{"compound": "tetragonal U₃Si(101) slab", "system": "4.8 Å film", "method": "DFT (r2SCAN)", "E_surf [J m-2]": 1.7}
{"compound": "TiPt₈(100) slab", "space_group": "I4/mmm", "system": "4.1 Å film", "method": "DFT (r2SCAN)", "E_surf [J m-2]": 2.4}
{"compound": "In₃PAs₂(100) slab", "space_group": "Imm2", "system": "8.5 Å film", "method": "PET-MAD-S 1.6 (machine-learned potential)", "E_surf [J m-2]": 0.6}
{"compound": "YScCu₂(110) slab", "space_group": "P4/mmm", "system": "9.4 Å film", "method": "DFT (LDA)", "remark": "doubtful: it includes the strain energy of another functional's geometry", "E_surf [J m-2]": 1.5}
{"compound": "CsZnAs(010) slab", "space_group": "C2/m", "system": "10.4 Å film", "method": "PET-OMat-S (machine-learned potential)", "E_surf [J m-2]": 0.3}
{"compound": "Ba₂Pd₆AlSb(112̄0) slab", "space_group": "R3̄m", "system": "13.7 Å film", "method": "DFT (PBEsol)", "remark": "doubtful: the cells may differ in a second way, such as a distortion that only some of them made, so their differences needn't come from the stated change", "E_surf [J m-2]": 0.9}
{"compound": "Bi₂SSe₂(001) slab", "space_group": "Pnma", "system": "17.3 Å film", "method": "DFT (r2SCAN)", "E_surf [J m-2]": 0.3}
{"compound": "WCo₂Al(110) slab", "space_group": "P4/mmm", "system": "3.8 Å film", "method": "MACE-MPA-0 (machine-learned potential)", "E_surf [J m-2]": 2.4}
{"compound": "InAl₂NP₂(100) slab", "space_group": "I4̄m2", "system": "3.7 Å film", "method": "MACE-MPA-0+D3(BJ) (machine-learned potential)", "E_surf [J m-2]": 0.9}
{"compound": "Pt6Ag5", "space_group": "C2/m", "system": "(100) surface, 22.1 Å film", "method": "HSE12", "remark": "doubtful: it includes the strain energy of another functional's geometry", "E_surf [J m-2]": 1.7}
{"compound": "IrCo₄Pt(101̄0) slab", "space_group": "P3̄m1", "system": "4.5 Å film", "method": "DFT (r2SCAN)", "E_surf [J m-2]": 2.2}
{"compound": "Au₂Sn₂Sb(010) slab", "space_group": "Cmc2₁", "system": "12.6 Å film", "method": "HSE12s", "remark": "doubtful: it includes the strain energy of another functional's geometry", "E_surf [J m-2]": 0.5}
{"compound": "Ba₂NiB₂O₆(010) slab", "space_group": "C2/m", "system": "7.9 Å film", "method": "SevenNet-l3i5 (machine-learned potential)", "E_surf [J m-2]": 0.8}
{"compound": "Ta₃In(110) slab", "space_group": "P4/mmm", "system": "7.2 Å film", "method": "DFT (PBEsol)", "E_surf [J m-2]": 2.2}
{"compound": "Ni₇Al(100) slab", "space_group": "I4/mmm", "system": "8.7 Å film", "method": "DFT (PBEsol)", "E_surf [J m-2]": 2.6}
{"compound": "Nb₃B₂(101) slab", "space_group": "P4/mbm", "system": "5.8 Å film", "method": "DFT (PBEsol)", "E_surf [J m-2]": 3.6}
{"compound": "Mo₂N₃(010) slab", "space_group": "Cm", "system": "12.8 Å film", "method": "DFT (r2SCAN)", "E_surf [J m-2]": 2.5}
{"compound": "Sc₃Au₂Ga₄(001) slab", "space_group": "C2/m", "system": "14.6 Å film", "method": "DFT (PBEsol)", "E_surf [J m-2]": 1.2}
{"compound": "La₅Pt₂(001) slab", "space_group": "C2/c", "system": "10.8 Å film", "method": "DFT (PBEsol)", "E_surf [J m-2]": 1.0}
{"compound": "BaAu4As2", "space_group": "C2/m", "system": "(010) surface, 13.2 Å film", "method": "HISS", "remark": "doubtful: it includes the strain energy of another functional's geometry", "E_surf [J m-2]": 0.6}
{"compound": "AuCu2Zn", "space_group": "Pmmm", "system": "(110) surface, 8.7 Å film", "method": "DFT (r2SCAN)", "E_surf [J m-2]": 1.1}
{"compound": "TaW2Mo8", "space_group": "C2/m", "system": "(110) surface, 4.1 Å film", "method": "r2SCAN+SOC", "remark": "doubtful: it includes the strain energy of another functional's geometry", "E_surf [J m-2]": 3.3}
{"compound": "Ag₆Cu(112̄0) slab", "space_group": "R3̄", "system": "7.5 Å film", "method": "MACE-MPA-0 (machine-learned potential)", "E_surf [J m-2]": 0.9}
{"compound": "ZrAuIn(101̄0) slab", "space_group": "P6̄2m", "system": "6.2 Å film", "method": "DFT (PBEsol)", "E_surf [J m-2]": 1.6}